Relaxed structures from a DFT study of interstitial C at the Si core of the 90° Shockley partial in SiC (F-43m)

They can include metastable forms and reference structures, such as a clean host or a free molecule. Learned potentials proposed many of the starting structures, and made any amorphous part.

The defect in the dipole's cell (C289Si288, charge -2), relaxed in r2SCAN:
577
Lattice="15.0888 -15.1411 0.0158 16.9147 15.1411 -0.0209 0 0 12.3218" pbc="T T T"
C 12.054 -10.418 0.012
Si 13.837 -9.78 0.01
C 8.444 -7.88 0.022
C 13.824 -7.886 0.01
Si 15.608 -7.255 0.007
Si 20.905 -7.257 0.004
Si 10.243 -7.236 0.013
C 15.647 -5.366 0.007
C 20.928 -5.38 0.007
C 10.275 -5.332 0.011
Si 22.7 -4.789 0.023
Si 6.632 -4.651 0.03
Si 12.088 -4.712 0.011
Si 17.432 -4.734 0.004
C 22.754 -2.902 0.024
C 27.845 -2.922 0.006
C 6.595 -2.756 0.038
C 12.197 -2.825 0.011
C 17.541 -2.845 0.001
Si 2.885 -2.191 0.005
Si 14.026 -2.2 0.006
C 14.286 -0.318 0.006
Si 10.785 0.382 0.016
C 16.271 2.208 -0.002
C 27.265 2.156 0.004
Si 18.072 2.842 -0.006
Si 29.043 2.828 -0.008
Si 12.769 2.852 -0.003
C 12.845 4.733 0.003
C 18.152 4.734 0.001
C 23.548 4.684 0.03
Si 25.351 5.337 0.007
Si 9.341 5.366 -0.008
Si 14.612 5.358 0.001
Si 19.949 5.36 0.005
C 9.34 7.23 0
C 14.63 7.242 0.005
C 19.971 7.258 0.003
Si 11.102 7.84 0.02
Si 16.397 7.881 0
Si 21.765 7.904 0.009
C 11.082 9.708 0.047
C 16.363 9.769 -0.005
C 21.749 9.806 0
Si 12.827 10.349 0.005
Si 18.132 10.41 -0.008
Si 23.542 2.76 0.065
Si 24.523 -2.326 0.17
C 9.076 -0.245 0.235
C 25.056 -0.502 0.605
C 26.589 -0.497 1.314
C 13.049 -12.939 1.544
Si 14.813 -12.299 1.545
C 14.736 -10.409 1.547
C 20.025 -10.364 1.533
Si 16.506 -9.774 1.546
C 16.491 -7.886 1.546
C 21.775 -7.884 1.539
Si 18.261 -7.251 1.545
C 18.293 -5.368 1.544
Si 20.067 -4.753 1.546
Si 14.772 -4.731 1.548
C 20.151 -2.868 1.539
C 9.44 -2.805 1.542
C 14.883 -2.841 1.548
Si 11.306 -2.167 1.544
Si 16.694 -2.206 1.539
C 22.172 -0.381 1.488
C 5.226 -0.265 1.532
C 16.938 -0.32 1.523
Si 3.451 0.329 1.526
Si 13.435 0.321 1.541
Si 18.758 0.31 1.497
Si 30.173 0.308 1.506
C 3.251 2.227 1.523
C 13.622 2.21 1.538
C 18.958 2.199 1.527
C 8.423 2.32 1.543
Si 15.404 2.84 1.536
Si 20.791 2.807 1.533
Si 4.982 2.899 1.513
Si 10.171 2.885 1.538
C 15.487 4.73 1.541
C 20.845 4.71 1.543
C 26.243 4.665 1.541
C 10.213 4.76 1.54
Si 6.697 5.393 1.512
Si 11.976 5.358 1.545
Si 17.268 5.364 1.539
C 17.289 7.256 1.54
Si 13.743 7.862 1.547
Si 19.072 7.893 1.54
C 13.713 9.742 1.548
C 19.043 9.785 1.535
Si 15.463 10.39 1.535
Si 20.829 10.44 1.534
C 15.37 12.277 1.521
Si 17.113 12.928 1.518
C 16.882 14.819 1.508
Si 11.132 -9.804 1.554
C 11.132 -7.893 1.554
Si 12.93 -7.255 1.552
Si 23.546 -7.301 1.55
Si 7.547 -7.224 1.565
C 12.97 -5.357 1.554
C 23.543 -5.449 1.559
C 7.558 -5.307 1.563
Si 25.292 -4.844 1.625
Si 9.377 -4.68 1.556
C 3.826 -2.817 1.553
Si 21.925 -2.273 1.553
Si 26.966 -2.333 1.553
Si 5.625 -2.121 1.553
C 11.649 -0.29 1.55
Si 26.268 2.729 1.552
Si 22.653 5.334 1.568
C 11.985 7.229 1.556
C 22.668 7.253 1.552
C 25.264 -2.998 1.714
Si 8.292 0.434 1.745
C 24.382 2.107 1.656
Si 23.92 0.232 1.868
C 29.274 -0.339 3.006
Si 21.339 0.269 3.017
Si 27.401 0.262 2.961
Si 6.136 0.471 3.047
C 15.71 -12.929 3.083
Si 17.466 -12.292 3.081
C 12.049 -10.427 3.09
C 17.392 -10.404 3.084
Si 13.834 -9.785 3.087
Si 19.149 -9.763 3.08
C 8.444 -7.889 3.103
C 13.824 -7.891 3.089
C 19.13 -7.887 3.083
Si 15.608 -7.257 3.086
Si 20.894 -7.275 3.081
Si 10.244 -7.241 3.1
C 15.648 -5.368 3.086
C 20.904 -5.415 3.085
C 10.272 -5.335 3.104
Si 22.67 -4.848 3.091
Si 12.084 -4.709 3.097
Si 17.431 -4.734 3.083
Si 6.66 -4.625 3.098
C 22.678 -3.02 3.088
C 27.849 -2.907 3.101
C 12.177 -2.812 3.103
C 17.538 -2.848 3.079
C 6.649 -2.663 3.103
Si 2.873 -2.196 3.079
Si 14.019 -2.197 3.091
Si 19.325 -2.223 3.076
Si 8.619 -2.11 3.082
C 2.608 -0.31 3.069
C 14.277 -0.313 3.088
C 19.548 -0.334 3.054
Si 0.821 0.319 3.062
Si 10.875 0.347 3.129
Si 16.088 0.319 3.071
C 11.016 2.236 3.085
C 16.278 2.209 3.072
C 21.656 2.157 3.095
C 27.24 2.161 3.064
C 5.834 2.338 3.054
Si 12.781 2.847 3.083
Si 18.079 2.839 3.07
Si 29.031 2.817 3.058
Si 7.566 2.975 3.055
C 12.845 4.731 3.086
C 18.156 4.734 3.077
C 23.545 4.681 3.13
C 7.573 4.826 3.063
Si 25.352 5.33 3.089
Si 9.342 5.39 3.074
Si 14.614 5.357 3.082
Si 19.954 5.36 3.082
C 9.34 7.249 3.082
C 14.629 7.241 3.085
C 19.977 7.264 3.08
Si 11.107 7.84 3.102
Si 16.396 7.88 3.08
Si 21.774 7.911 3.086
C 11.092 9.696 3.129
C 16.361 9.768 3.076
C 21.765 9.83 3.078
Si 12.828 10.353 3.093
Si 18.128 10.407 3.071
C 18.025 12.293 3.061
Si 14.466 12.913 3.053
C 9.173 -0.298 3.203
Si 23.53 2.759 3.185
Si 24.358 -2.35 3.266
C 23.846 -0.515 3.73
C 22.306 -0.502 4.402
Si 8.154 0.527 4.437
C 26.732 -0.383 4.546
C 13.034 -12.942 4.619
Si 14.806 -12.304 4.621
C 14.732 -10.413 4.626
C 20.028 -10.369 4.625
Si 11.151 -9.787 4.635
Si 16.503 -9.776 4.622
C 11.146 -7.887 4.636
C 16.488 -7.888 4.625
C 21.773 -7.87 4.626
Si 12.938 -7.253 4.63
Si 18.257 -7.253 4.621
Si 23.546 -7.286 4.638
Si 7.547 -7.227 4.641
C 12.979 -5.359 4.629
C 18.288 -5.374 4.623
C 23.545 -5.429 4.644
C 7.554 -5.302 4.641
Si 20.06 -4.765 4.622
Si 9.377 -4.672 4.649
Si 14.778 -4.731 4.626
C 20.138 -2.891 4.619
C 3.81 -2.829 4.621
C 14.892 -2.843 4.623
Si 21.907 -2.329 4.61
Si 26.961 -2.275 4.631
Si 16.698 -2.205 4.619
Si 5.587 -2.136 4.618
C 5.212 -0.276 4.604
C 16.936 -0.318 4.611
Si 3.452 0.329 4.603
Si 13.459 0.327 4.65
Si 18.738 0.315 4.597
Si 30.151 0.306 4.565
C 3.254 2.226 4.608
C 13.646 2.217 4.622
C 18.946 2.205 4.614
C 8.44 2.361 4.597
Si 15.423 2.844 4.616
Si 20.772 2.821 4.619
Si 26.337 2.806 4.637
Si 4.987 2.89 4.601
Si 10.196 2.91 4.617
C 15.495 4.734 4.621
C 20.838 4.721 4.627
C 26.279 4.708 4.625
C 10.218 4.778 4.615
Si 22.647 5.344 4.65
Si 6.692 5.41 4.603
Si 11.985 5.369 4.628
Si 17.274 5.364 4.619
C 11.989 7.237 4.639
C 17.29 7.255 4.62
C 22.665 7.26 4.633
Si 13.748 7.865 4.627
Si 19.072 7.889 4.62
C 13.718 9.74 4.627
C 19.039 9.781 4.613
Si 15.465 10.395 4.615
Si 20.821 10.428 4.613
C 15.369 12.284 4.6
Si 17.113 12.93 4.597
C 16.878 14.821 4.573
Si 25.302 -4.83 4.683
C 25.279 -2.976 4.739
C 9.418 -2.758 4.671
Si 11.315 -2.155 4.662
C 11.656 -0.279 4.698
C 24.555 2.141 4.741
Si 24.988 0.258 4.953
Si 21.512 0.261 6.047
Si 8.329 -2.143 6.135
C 7.792 -0.293 6.071
C 19.636 -0.336 6.099
C 29.358 -0.342 6.122
Si 0.814 0.319 6.144
Si 27.566 0.262 6.08
Si 6.029 0.359 6.149
C 21.688 2.159 6.137
C 5.868 2.262 6.141
Si 7.582 2.952 6.124
C 7.571 4.808 6.141
C 18.032 12.299 6.143
Si 14.473 12.906 6.141
C 15.704 -12.928 6.16
Si 17.456 -12.289 6.156
C 12.055 -10.421 6.174
C 17.39 -10.398 6.161
Si 13.838 -9.782 6.17
Si 19.144 -9.742 6.153
C 8.445 -7.882 6.184
C 13.827 -7.889 6.17
C 19.134 -7.865 6.16
Si 15.61 -7.256 6.167
Si 10.247 -7.245 6.175
Si 20.902 -7.247 6.163
C 15.65 -5.366 6.167
C 20.926 -5.374 6.168
C 10.282 -5.341 6.172
Si 22.7 -4.787 6.183
Si 6.606 -4.688 6.178
Si 12.098 -4.721 6.171
Si 17.434 -4.733 6.164
C 22.754 -2.9 6.184
C 27.847 -2.919 6.168
C 6.526 -2.802 6.172
C 12.211 -2.834 6.17
C 17.544 -2.844 6.159
Si 2.881 -2.192 6.163
Si 14.043 -2.2 6.166
Si 19.338 -2.219 6.152
C 2.616 -0.306 6.155
C 14.324 -0.317 6.165
Si 16.105 0.321 6.152
C 16.284 2.211 6.159
C 27.265 2.155 6.166
C 11.083 2.348 6.159
Si 18.08 2.844 6.155
Si 23.542 2.759 6.226
Si 29.043 2.826 6.153
Si 12.83 2.894 6.161
C 18.155 4.735 6.162
C 23.548 4.684 6.191
C 12.871 4.764 6.167
Si 25.352 5.334 6.168
Si 9.341 5.389 6.152
Si 14.63 5.376 6.164
Si 19.95 5.358 6.166
C 9.339 7.246 6.16
C 14.639 7.255 6.167
C 19.968 7.255 6.164
Si 11.104 7.85 6.181
Si 16.403 7.888 6.161
Si 21.759 7.893 6.17
C 11.083 9.714 6.208
C 16.365 9.775 6.156
C 21.733 9.791 6.16
Si 12.829 10.353 6.166
Si 18.132 10.411 6.153
Si 24.524 -2.325 6.331
Si 10.929 0.493 6.271
C 25.056 -0.501 6.766
Si 8.838 0.509 7.331
C 26.589 -0.495 7.475
C 9.421 -2.74 7.64
C 22.171 -0.38 7.65
C 8.452 2.327 7.636
C 13.05 -12.939 7.705
Si 14.814 -12.299 7.705
C 14.737 -10.409 7.708
C 20.02 -10.351 7.683
Si 11.133 -9.806 7.716
Si 16.506 -9.773 7.704
C 11.135 -7.894 7.717
C 16.492 -7.885 7.706
C 21.771 -7.868 7.701
Si 12.934 -7.258 7.713
Si 23.545 -7.293 7.713
Si 7.548 -7.223 7.726
Si 18.261 -7.249 7.704
C 12.977 -5.362 7.713
C 18.294 -5.367 7.705
C 23.543 -5.443 7.721
C 7.555 -5.295 7.716
Si 20.067 -4.751 7.708
Si 9.377 -4.659 7.688
Si 14.777 -4.732 7.709
C 20.151 -2.866 7.701
C 3.823 -2.813 7.715
C 14.894 -2.842 7.708
Si 21.925 -2.272 7.715
Si 26.966 -2.331 7.715
Si 11.347 -2.155 7.69
Si 16.703 -2.204 7.699
Si 5.609 -2.134 7.728
C 5.271 -0.254 7.723
C 11.775 -0.301 7.73
C 16.954 -0.318 7.685
Si 3.456 0.342 7.697
Si 13.514 0.323 7.712
Si 18.766 0.312 7.659
Si 30.175 0.309 7.666
C 3.245 2.232 7.679
C 13.655 2.219 7.702
C 18.963 2.201 7.69
Si 26.268 2.729 7.713
Si 15.427 2.848 7.702
Si 20.794 2.808 7.695
Si 4.964 2.919 7.66
Si 10.203 2.945 7.689
C 15.498 4.737 7.703
C 20.847 4.712 7.705
C 26.243 4.666 7.703
C 10.22 4.797 7.701
Si 22.655 5.335 7.73
Si 6.687 5.417 7.671
Si 11.989 5.377 7.706
Si 17.275 5.369 7.702
C 11.99 7.243 7.718
C 17.293 7.26 7.702
C 22.669 7.256 7.713
Si 13.749 7.87 7.708
Si 19.074 7.894 7.702
C 13.716 9.748 7.709
C 19.043 9.788 7.697
Si 15.466 10.395 7.697
Si 20.826 10.436 7.699
C 15.373 12.28 7.684
Si 17.116 12.931 7.682
C 16.888 14.821 7.666
Si 25.293 -4.84 7.787
C 24.382 2.108 7.818
C 25.264 -2.996 7.875
Si 23.919 0.233 8.029
C 9.151 -0.273 9.01
Si 27.401 0.263 9.121
C 15.708 -12.927 9.244
Si 17.461 -12.286 9.245
C 17.392 -10.4 9.244
Si 13.835 -9.784 9.249
Si 19.147 -9.756 9.24
C 19.129 -7.882 9.244
Si 15.609 -7.257 9.248
Si 20.894 -7.273 9.247
C 15.649 -5.368 9.248
C 20.904 -5.413 9.249
C 10.267 -5.309 9.246
Si 17.432 -4.734 9.246
C 12.189 -2.818 9.249
C 17.539 -2.847 9.243
Si 14.034 -2.195 9.247
Si 19.326 -2.221 9.24
Si 8.619 -2.088 9.222
C 2.612 -0.302 9.232
C 19.55 -0.333 9.219
C 29.274 -0.339 9.165
Si 0.819 0.321 9.223
Si 10.9 0.342 9.238
Si 16.113 0.321 9.242
Si 21.341 0.27 9.181
C 11.022 2.236 9.218
C 16.286 2.211 9.24
C 27.241 2.162 9.225
C 5.789 2.392 9.208
Si 12.788 2.849 9.237
Si 18.084 2.842 9.235
Si 29.032 2.817 9.22
Si 7.555 2.971 9.169
C 12.848 4.733 9.244
C 18.16 4.736 9.24
C 7.569 4.823 9.2
Si 9.338 5.396 9.237
Si 14.617 5.359 9.243
Si 19.957 5.363 9.245
C 14.631 7.243 9.246
C 9.338 7.253 9.244
C 19.98 7.268 9.242
Si 16.398 7.882 9.242
Si 21.776 7.916 9.25
C 16.363 9.77 9.238
C 21.769 9.835 9.24
Si 18.131 10.41 9.236
C 18.032 12.298 9.226
Si 14.467 12.914 9.215
C 12.051 -10.426 9.252
C 8.444 -7.88 9.264
C 13.826 -7.891 9.251
Si 10.241 -7.228 9.254
Si 22.67 -4.847 9.255
Si 12.089 -4.708 9.25
Si 6.662 -4.618 9.262
C 22.677 -3.019 9.251
C 27.849 -2.906 9.262
C 6.659 -2.657 9.252
Si 2.882 -2.191 9.254
C 14.321 -0.312 9.261
Si 5.971 0.533 9.279
C 21.658 2.159 9.258
Si 23.531 2.761 9.347
C 23.546 4.684 9.291
Si 25.352 5.334 9.251
Si 11.107 7.842 9.264
C 11.092 9.697 9.29
Si 12.828 10.354 9.255
Si 24.358 -2.349 9.428
C 23.846 -0.514 9.892
Si 8.056 0.566 10.186
C 22.306 -0.502 10.565
C 26.733 -0.383 10.707
Si 30.148 0.306 10.724
C 8.416 2.342 10.68
C 16.872 14.822 10.73
C 13.034 -12.941 10.781
Si 14.806 -12.303 10.784
C 14.733 -10.412 10.789
C 20.023 -10.351 10.79
Si 11.15 -9.78 10.794
Si 16.504 -9.776 10.787
C 11.142 -7.876 10.792
C 16.488 -7.888 10.788
C 21.777 -7.881 10.788
Si 18.258 -7.254 10.785
Si 23.547 -7.29 10.802
Si 7.548 -7.215 10.806
Si 12.937 -7.248 10.791
C 12.976 -5.355 10.79
C 18.288 -5.374 10.786
C 23.545 -5.432 10.807
C 7.56 -5.287 10.803
Si 20.06 -4.766 10.786
Si 25.301 -4.832 10.845
Si 14.776 -4.73 10.788
Si 9.378 -4.647 10.8
C 20.137 -2.891 10.783
C 3.838 -2.812 10.789
C 14.889 -2.842 10.788
C 9.451 -2.74 10.789
Si 21.907 -2.329 10.773
Si 26.96 -2.276 10.792
Si 11.321 -2.163 10.801
Si 16.697 -2.205 10.784
Si 5.641 -2.1 10.806
C 11.645 -0.29 10.807
C 16.94 -0.318 10.784
C 5.179 -0.245 10.79
Si 3.427 0.34 10.787
Si 13.447 0.323 10.793
Si 18.74 0.316 10.765
C 3.243 2.235 10.773
C 13.629 2.211 10.782
C 18.948 2.206 10.779
Si 15.411 2.841 10.78
Si 20.773 2.823 10.783
Si 26.338 2.808 10.798
Si 4.968 2.92 10.776
Si 10.169 2.884 10.75
C 15.49 4.731 10.782
C 20.84 4.723 10.789
C 26.279 4.711 10.785
C 10.212 4.759 10.769
Si 22.648 5.349 10.812
Si 6.698 5.393 10.765
Si 11.975 5.358 10.786
Si 17.271 5.364 10.781
C 11.986 7.229 10.799
C 17.291 7.256 10.781
C 22.668 7.265 10.794
Si 13.745 7.86 10.788
Si 19.075 7.893 10.782
C 13.717 9.737 10.788
C 19.046 9.787 10.776
Si 15.464 10.393 10.776
Si 20.833 10.442 10.781
C 15.369 12.282 10.761
Si 17.112 12.93 10.759
C 25.279 -2.978 10.901
C 24.556 2.142 10.902
Si 24.988 0.259 11.114
C 7.77 -0.239 11.746
Si 21.512 0.261 12.21
Si 27.566 0.261 12.241
C 15.702 -12.928 12.324
Si 17.456 -12.287 12.327
C 17.391 -10.396 12.327
Si 19.147 -9.743 12.326
C 19.135 -7.867 12.326
Si 19.336 -2.22 12.314
Si 8.495 -2.032 12.312
C 2.586 -0.308 12.316
C 19.636 -0.337 12.263
C 29.357 -0.343 12.282
Si 0.801 0.318 12.306
Si 16.081 0.319 12.317
Si 6.081 0.391 12.308
C 21.689 2.159 12.299
C 5.85 2.282 12.299
C 11 2.261 12.308
Si 7.587 2.888 12.285
C 7.581 4.769 12.299
C 18.032 12.296 12.302
Si 14.471 12.904 12.302
